First-principles data

* YIn2GaN4 (Pmm2): PBEsol (remark: without LO-TO splitting) maximum zone-center phonon frequency (no LO-TO splitting) 631 cm⁻¹
* Au2SbAsS4 (P1): PBEsol heat of formation -0.08 eV atom⁻¹
* B3N2As (P3m1), at 8 GPa: r²SCAN electron-phonon resistivity at 300 K 21.9 micro-ohm cm
* NbAu3 (P4/mmm): PET-MAD-S 1.6 (machine-learned potential) heat of formation -0.11 eV atom⁻¹
* InGaB2Sb4 (Amm2): PET-MAD-S 1.6 (machine-learned potential) heat of formation 0.25 eV atom⁻¹
* Ca2CuO3 (Immm): r²SCAN lowest Γ-point phonon frequency excluding acoustic modes (imaginary reported as negative) 165.6 cm⁻¹
* ordered Sn0.4375Si0.5625 (R3m), on the lattice of Ge7Si9: LDA D(E) averaged from about 0.4 eV below to about 0.4 eV above EF 0.155 states/eV per atom
* Au6SnSb (Fm-3m): HSE06 (remark: doubtful: it includes the strain energy of another functional's geometry) heat of formation 0.04 eV atom⁻¹
* Ta2Si (P-3m1), -3% biaxial strain in the (10-10) plane: rVV10 lowest Γ-point phonon frequency excluding acoustic modes (imaginary reported as negative) 118.5 cm⁻¹
* Ba4SbTe2Cl (I4/mmm): PET-MAD-S 1.6 (machine-learned potential) VRH shear modulus G 17.67 GPa, E_VRH 43.70 GPa, elastic constant C11 72.78 GPa, elastic constant C12 8.85 GPa, elastic constant C13 8.38 GPa, elastic constant C33 54.34 GPa
* In2Sc3N5 (R3m), on the lattice of Ga2Sc3N5: PBEsol lowest Γ-point phonon frequency excluding acoustic modes (imaginary reported as negative) 38.10 cm⁻¹, average ε∞ 6.783, direction-averaged n(0) 2.604, double refraction (ne − no) 0.048
* BePbS2 (Pmc21): r2SCAN+SOC volume 23.5 Å3/atom
* Al4N3P (P-43m), +1.5% biaxial strain in the (001) plane: MS0 volume 12.8 Å3/atom
* SnGe2 (P-3m1), -0.5% biaxial strain in the (0001) plane: HSE12 D(E) averaged from about 0.2 eV below to about 0.2 eV above EF 0.015 states/eV per atom, energy relative to the unstrained structure 0.600 meV atom⁻¹, avg. in-plane stress (+ = tension) -0.743 GPa
* RbSrSb (P4/nmm): HSE06 heat of formation -0.87 eV atom⁻¹
* Nb2Cu3 (Immm), on the lattice of Nb2Pd3: r²SCAN D(E) averaged from about 0.2 eV below to about 0.2 eV above EF 0.769 states/eV per atom
* HfZr3 (Pmm2): PBEsol calculated band gap Eg 0.00 eV
* Sn3GeS2Se6 (P3m1): optB88-vdW volume 25.6 Å3/atom
* Ca2YS3 (P-3m1), -1.5% uniaxial strain along [0001]: LDA D(E) averaged from about 0.2 eV below to about 0.2 eV above EF 0.210 states/eV per atom, energy relative to the unstrained structure 1.465 meV atom⁻¹, axial stress under uniaxial loading (tensile positive) -1.474 GPa
* CsClF6 (R-3), +0.8% biaxial strain in the (0001) plane: r2SCAN+D3(BJ)-ATM (remark: without LO-TO splitting) maximum zone-center phonon frequency (no LO-TO splitting) 578 cm⁻¹
* Zr2PdPt3Al2 (P3m1): MACE-MPA-0 (machine-learned potential) elastic constant C44 59.46 GPa, Poisson's ratio (Voigt–Reuss–Hill average) 0.332, longitudinal acoustic velocity (polycrystalline average) 4.864 km/s, vt (polycrystal) 2.440 km/s, Debye temperature ΘD from the average sound velocity 314.2 K
* MgLaSn2 (P4/mmm): optB88-vdW calculated band gap Eg 0.00 eV
* GaAlAsN (R3m): r²SCAN heat of formation -0.41 eV atom⁻¹
* InBNP (Pmc21): r²SCAN crystallographic density Dx 5.130 g cm⁻³, mean nearest-neighbor separation 1.847 angstrom, lattice parameter a 3.399 angstrom, lattice constant b 6.228 angstrom, lattice parameter c 5.217 angstrom, mean In-site bond distance (CN = 2) 2.209 angstrom